Calculated properties

M-phase (P21/c) Hf0.5Zr0.5O2 (-111) film with 6 layers of metal ions and vacuum on both sides, Hf and Zr in alternate planes, bare, doped with 1 Ti for Hf per 44 Å² cell, dopants in the outermost cation layer
functional: r2SCAN+rVV10
remark: this method missed its lab check
segregation energy from the film's middle (negative if favorable): -0.269 eV per Ti

free-standing ZrO2 slab (parent phase: polar orthorhombic Pca21, orientation: (100), cation layers: 6), polar axis c, 1×2 cell, bare, doped with 1 Ti for Zr per 51 Å² cell, dopants in the second cation layer
functional: one-shot HSE06 on r2SCAN+rVV10 orbitals and geometries
remark: the same calculation in r2SCAN+rVV10 missed its lab check; the doped film is only metastable; includes the doped film's leaving its phase with the dopants in the middle
segregation energy from the film's middle (negative if favorable): 0.658 eV per Ti